At the LDA on rescaled PBEsol geometries level, the (0 1 -1 11) surface of Ti (No. 194) (stepped surface with (0001) terraces, unreconstructed) (remark: not checked against measurements) shows a specific surface energy of 2.31 J/m2.
According to r2SCAN+rVV10, a t-Hf0.5Zr0.5O2 (112) slab in vacuum (P42/nmc, 8 cation layers) (top and bottom each with 1 replacement(s) of one O by 2 Cl per 37 Å² cell, alternating atomic layers of Hf and Zr, (hkl) in the 3.6 × 3.6 × 5.2 Å setting) (remark: not checked against measurements; it may have no barrier to the lower form; only metastable) has a specific surface energy (mean of both faces, relative to the crystal and free HCl and H2O at 0 K) of 0.70 J/m2, an E_rel w.r.t. bulk monoclinic P21/c, HCl(g) and H2O(g) at 0 K of 294.9 meV per cation, a relative energy (vs. this slab's lowest-energy structure found) of 44 meV per cation and a magnitude of the vacuum-level offset between the two faces of 0.11 eV.
According to r2SCAN+rVV10, an unsupported (10-10) slab of corundum-type α-Ga2O3 (space group R-3c) containing 10 cation layers (indexed with a = 5.0 Å, b = 5.0 Å, c = 13.4 Å, coverage of 3 HF per 67 Å² on each surface) (remark: not checked against measurements) has a specific surface energy (mean of both faces, relative to the crystal and free HF at 0 K) of 0.50 J/m2, an energy with respect to β-phase (C2/m) bulk and isolated gas-phase HF at 0 K of 104.0 meV per cation, an energy of the parent crystal relative to bulk β (C2/m) of -1.3 meV per cation and an adsorption energy per HF relative to the bare film (negative if favorable) of -2.131 eV.
According to r2SCAN on r2SCAN+rVV10 geometries, a substrate-free brookite-type TiO2 film ((111) orientation, 4 cation layers) (indexed with a = 9.2 Å, b = 5.4 Å, c = 5.1 Å, coverage of 4 H2O per 74 Å² on each surface) (remark: the same calculation in r2SCAN+rVV10 missed its lab check) has a specific surface energy (mean of both faces, relative to the crystal and free H2O at 0 K) of -0.03 J/m2 and an adsorption energy per H2O relative to the bare film (negative if favorable) of -1.181 eV.
According to r2SCAN+rVV10, a free-standing (110) film of 4 cation layers cut from rutile (P42/mnm) SnO2 (2×1 cell, with 1 × (3 O replaced by 2 N) on each face per 43 Å² cell) (remark: not checked against measurements) has a specific surface energy (mean of both faces, relative to the crystal and free NH3 and H2O at 0 K) of 2.89 J/m2, an energy relative to bulk rutile (P42/mnm) and free NH3 and H2O at 0 K of 968.2 meV per cation, a formation energy from the clean slab per 2 N substituted for 3 O (NH3 consumed, H2O released, negative if exothermic) of 3.679 eV, a magnitude of the vacuum-level offset between the two faces of 0.00 eV and a shift in bulk-based ionization potential from the bare-slab value (averaged over both surfaces) of -0.53 eV.
At the PBEsol on r2SCAN+rVV10 geometries level, a freestanding HfO2 membrane with (101) faces and 8 cation layers, derived from the monoclinic P21/c polymorph (with 3 adsorbed H2O per face in a 41 Å² surface unit cell) (remark: the same calculation in r2SCAN+rVV10 missed its lab check) shows a specific surface energy (mean of both faces, relative to the crystal and free H2O at 0 K) of -0.04 J/m2 and an adsorption energy per H2O relative to the bare film (negative if favorable) of -1.533 eV.
According to PBEsol on r2SCAN+rVV10 geometries, a free-standing (100) film of 6 cation layers cut from cubic (fluorite, Fm-3m) CeO2 (with 1 × (O added as a peroxide) on each face per 29 Å² cell) (remark: not checked against measurements) has a specific surface energy (mean of both faces, relative to the crystal and free O2 at 0 K) of 1.38 J/m2, a ΔE relative to bulk Fm-3m fluorite and free O2 (0 K) of 422.1 meV per cation, an energy change on O2 uptake by the bare film to form peroxide, per oxygen atom added (negative if favored) of -0.480 eV and a magnitude of the vacuum-level offset between the two faces of 0.00 eV.
According to LDA on r2SCAN+rVV10 geometries, a 4-cation-layer (0001) free-standing slab of La2O3 in the hexagonal P-3m1 phase (1 exchanges of one O for 2 F on each face per 53 Å² cell, 2×2 supercell, hkl referred to 3.9 × 3.9 × 6.1 Å) (remark: not checked against measurements; it may have no barrier to the lower form; only metastable) has a specific surface energy (mean of both faces, relative to the crystal and free HF and H2O at 0 K) of 0.21 J/m2, an energy relative to the bulk hexagonal (P-3m1) phase and free HF and H2O at 0 K of 87.1 meV per cation, a formation energy of the F-substituted slab from the clean slab and HF with loss of H2O, per O replaced by 2 F (negative if favourable) of -2.527 eV and a magnitude of the vacuum-level offset between the two faces of 0.06 eV.
According to one-shot HSE06 on r2SCAN+rVV10 orbitals and geometries, a wurtzite ZnO (0001) slab model (space group P63mc, 10 cation layers, no substrate) (2×2 periodicity, ion pairs adsorbed at 2 per 36 Å², OH⁻ on the positive side and H⁺ on the negative side) (remark: not checked against measurements) has a specific surface energy (mean of both faces, relative to the crystal and free H2O at 0 K) of 0.44 J/m2 and an energy with respect to bulk wurtzite (P63mc) and gas-phase H2O at 0 K of 50.0 meV per cation.
At the r2SCAN+rVV10 level, a free-standing (112) film of 8 cation layers cut from tetragonal (P42/nmc) ZrO2 (indexed on a 3.6 × 3.6 × 5.2 Å cell, with 1 × (O replaced by NH) on each face per 37 Å² cell) (remark: not checked against measurements) shows a specific surface energy (mean of both faces, relative to the crystal and free NH3 and H2O at 0 K) of 2.31 J/m2 and an E_rel w.r.t. bulk monoclinic P21/c, NH3(g) and H2O(g) at 0 K of 726.1 meV per cation.
In the lab, Ni (Fm-3m) shows a mean surface energy of 1.82 J/m². At the PBEsol level, the (465) surface of Ni (Fm-3m) (unreconstructed, vicinal to (111)) (remark: not checked against measurements) shows a specific surface energy of 2.53 J/m2.
According to LDA on rescaled PBEsol geometries, NiSi2(375) surface (structure: fluorite (C1), reconstruction: none, vicinal to: (111), terrace termination: full Si-Ni-Si layer, edge termination: lowest in PBEsol energy at mid-range μ, least coordinated atom: Si (CN 5), Si surplus over bulk and terraces: 1 per period) (remark: not checked against measurements) has a specific surface energy (chemical potentials midway between the pure elements' limits) of 1.52 J/m2.
According to r2SCAN+rVV10, the 6-cation-layer free-standing (100) slab of C2/m θ-Al2O3 (1 exchanges of one O for 2 Cl on each face per 33 Å² cell, 2×1 supercell, hkl referred to 11.8 × 2.9 × 5.6 Å) (remark: not checked against measurements) has a specific surface energy (mean of both faces, relative to the crystal and free HCl and H2O at 0 K) of 1.19 J/m2, an energy with respect to corundum-structured α (R-3c) bulk and isolated gas-phase HCl and H2O at 0 K of 279.0 meV per cation, a ΔE of the parent bulk vs. α (corundum, R-3c) of 76.9 meV per cation, a formation energy of the Cl-substituted slab from the clean slab and HCl with loss of H2O, per O replaced by 2 Cl (negative if favourable) of 0.395 eV, a magnitude of the vacuum-level offset between the two faces of 0.01 eV and a shift in bulk-based ionization potential from the bare-slab value (averaged over both surfaces) of 2.55 eV.
When W (Im-3m) is measured, the mean surface energy is 2.8 J/m² (crystal-vapor). According to RPBE on rescaled PBEsol geometries, W(311) surface (No. 229) (stepped surface with (211) terraces, unreconstructed) (remark: not checked against measurements) has a specific surface energy of 3.52 J/m2.